First-principles data

## SrZnPF (space group P4/nmm), Ge_{P}, 1 out of 8
AM05 results
calculated widest band gap in the vicinity of the Fermi level: 0.604 eV
calculated ε(lowest unoccupied) − ε(highest occupied): 0.000 eV